Simulation summary

HSE06 (on a learned potential's structures, which DFT didn't relax again where its forces were small, with any size correction from that potential's own relaxations, and in HSE06's lattice) gives gallium chromium oxide (GaCrO$_3$) (No. 148) (ion: O, by: vacancy, directions: 1) (remark: here with no correction for the supercell's size) a migration barrier for O by vacancies along the easiest path, by HSE06 of 1.33 eV. HSE06 (on a learned potential's structures, which DFT didn't relax again where its forces were small, with any size correction from that potential's own relaxations, and in HSE06's lattice) predicts that lanthanum iron gallium oxide (La$_2$FeGaO$_6$) (No. 155) (ion: O, by: vacancy, directions: 1) (remark: here with no correction for the supercell's size) has a migration barrier for O by vacancies along the easiest path, by HSE06 of 0.33 eV. HSE06 (on a learned potential's structures, which DFT didn't relax again where its forces were small, with any size correction from that potential's own relaxations, and in HSE06's lattice) predicts that niobium vanadium oxide (NbVO$_4$) (No. 60) has a migration barrier for O by vacancies along the easiest path, by HSE06 of 0.90 eV. HSE06 (on a learned potential's structures, which DFT didn't relax again where its forces were small, with any size correction from that potential's own relaxations, and in HSE06's lattice) predicts that SrCu3Ti4O12 (Im-3) (remark: here with no correction for the supercell's size) has a migration barrier for O by vacancies along the easiest path, by HSE06 of 0.71 eV. a search for hops corrected in HSE06 (with a learned potential, which alone relaxed some or all structures) gives VZnBiCaO$_6$ (No. 62) (ion: O, by: vacancy, directions: 1) (remark: here with no correction for the supercell's size) a migration barrier for O by vacancies along the easiest path, by HSE06 of 0.31 eV. a search for hops corrected in HSE06 (with a learned potential, which alone relaxed some or all structures) gives cesium radium oxide (Cs$_2$RaO$_2$) (No. 166) (ion: O, by: vacancy, directions: 1) a migration barrier for O by vacancies along the easiest path, by HSE06 of 0.38 eV.